First-principles data

SevenNet-l3i5 (machine-learned potential) run on B2 NiMn finished: bulk modulus B = 168 GPa
DFT (LDA) run on TaNb2VO10 (Pm), at 6 GPa finished: directionally averaged hole effective mass (harmonic mean) = 2.192 m0